First-principles data

We ran r²SCAN on a Si dangling bond (backed by three Si, a centre of the Pb family) near the interface of SiO2 on Si0.75Ge0.25(110) coherently strained to Si (0.7 Å into the Si0.75Ge0.25 from interface 2, total charge 0, reaction: Si-H + HF → Si-F + H2) (remark: one path at one site in one model; an end point may not be fully relaxed; not checked against measurements) and found that its E_IS − [E(neutral passivated site) + E(HF, gas)] is 0.48 eV, its energy at the top of the reaction barrier, taking the isolated uncharged passivated site plus HF in vacuum as zero is 1.80 eV and its E(separated products) − E(separated reactants) is -0.81 eV.